formula	symmetry	case	method	remark	result	experiment
Hf1 Se2 Te2 Zr1	#164	-1% biaxial strain parallel to (0001)	r2SCAN+D3(BJ)	-	unit cell dimension a 3.833 Å; c-axis lattice parameter 26.12 Å; density 6.824 g/cm³; mean nearest-neighbour distance 2.739 Å; smallest first-neighbour distance of tellurium 2.875 Å; longest center-to-vertex distance in the Te coordination polyhedron 2.904 Å	-
Hf2 N2 Se1	#194	-	r2SCAN meta-GGA	-	unit cell dimension a 3.607 Å; c-axis lattice parameter 13.15 Å; density 10.40 g/cm³; mean nearest-neighbour distance 2.277 Å; smallest first-neighbour distance of hafnium 2.125 Å; longest center-to-vertex distance in the Hf coordination polyhedron 2.155 Å	-
Cu1 Fe1 Si1	#63	-	DFT (PBEsol)	-	unit cell dimension a 3.934 Å; unit cell dimension b 6.814 Å; c-axis lattice parameter 4.976 Å; density 7.345 g/cm³; mean nearest-neighbour distance 2.342 Å	-
CaBi2TiO6	R3	at 8 GPa	HSE06 hybrid DFT	-	unit cell dimension a 5.705 Å; c-axis lattice parameter 13.85 Å; density 7.682 g/cm³; mean nearest-neighbour distance 2.041 Å	-
SeO2	Cc	-	HSE06+D3	-	unit cell dimension a 7.992 Å; unit cell dimension b 13.58 Å; c-axis lattice parameter 4.295 Å; density 3.648 g/cm³; mean nearest-neighbour distance 1.665 Å; cell angle beta (conventional cell) 119.9 deg	SeO2 (downeyite, P42/mbc): density 4.161 g/cm³ (X-ray)
Ca1 Cl6 Rh1	#148	-	r2SCAN meta-GGA	-	unit cell dimension a 6.234 Å; c-axis lattice parameter 17.00 Å; density 3.097 g/cm³; mean nearest-neighbour distance 2.380 Å; smallest first-neighbour distance of rhodium 2.324 Å; longest center-to-vertex distance in the Rh coordination polyhedron 2.324 Å	-
KScSSe	R3m	-	HSE06 hybrid DFT	-	unit cell dimension a 3.907 Å; c-axis lattice parameter 22.30 Å; density 3.296 g/cm³; mean nearest-neighbour distance 2.788 Å	-
Bi1 O6 Sb1 Sr2	#148	at 4 GPa	HSE06 hybrid DFT	-	unit cell dimension a 5.949 Å; c-axis lattice parameter 14.07 Å; density 6.955 g/cm³; mean nearest-neighbour distance 2.113 Å; smallest first-neighbour distance of antimony 1.983 Å; longest center-to-vertex distance in the Sb coordination polyhedron 1.983 Å	-
F6 Mo1 Sr1	#166	-	r2SCAN meta-GGA	-	unit cell dimension a 7.248 Å; c-axis lattice parameter 7.164 Å; density 4.548 g/cm³; mean nearest-neighbour distance 2.044 Å	-
B2 F2 O3 Pb1	#157	-	r2SCAN+rVV10	-	unit cell dimension a 4.511 Å; c-axis lattice parameter 4.626 Å; density 6.412 g/cm³; mean nearest-neighbour distance 1.582 Å	-
Fe1 Mg1 Sn1	#129	FM configuration	DFT (PBEsol)	-	unit cell dimension a 4.075 Å; c-axis lattice parameter 6.615 Å; density 6.013 g/cm³; mean nearest-neighbour distance 2.724 Å	-
ordered W0.5Mo0.5	#35	+1% biaxial strain parallel to (001)	r2SCAN meta-GGA	-	unit cell dimension a 3.193 Å; unit cell dimension b 4.525 Å; c-axis lattice parameter 17.73 Å; density 14.50 g/cm³; mean nearest-neighbour distance 2.730 Å; smallest first-neighbour distance of tungsten 2.728 Å	-
La3 Ni2 Pd2 Zn4	#71	-	DFT (PBE)	-	unit cell dimension a 4.271 Å; unit cell dimension b 7.288 Å; c-axis lattice parameter 14.12 Å	-
Nb3 Ru5 Ti2	#123	-	r2SCAN meta-GGA	-	unit cell dimension a 3.080 Å; c-axis lattice parameter 16.02 Å; density 9.613 g/cm³; mean nearest-neighbour distance 2.685 Å; smallest first-neighbour distance of ruthenium 2.645 Å; longest center-to-vertex distance in the Ru coordination polyhedron 3.336 Å	-
Co7 Cr1	#123	-1.5% biaxial strain parallel to (001)	DFT (PBEsol)	doubtful	unit cell dimension a 4.827 Å; c-axis lattice parameter 3.502 Å; density 9.456 g/cm³; mean nearest-neighbour distance 2.412 Å; smallest first-neighbour distance of cobalt 2.412 Å; longest center-to-vertex distance in the Co coordination polyhedron 2.446 Å	-
LaAuZn2Si	Imm2	+1.2% uniaxial strain along [100]	r2SCAN meta-GGA	-	unit cell dimension a 4.317 Å; unit cell dimension b 4.296 Å; c-axis lattice parameter 10.48 Å; density 8.452 g/cm³; mean nearest-neighbour distance 2.645 Å; smallest first-neighbour distance of gold 2.528 Å	-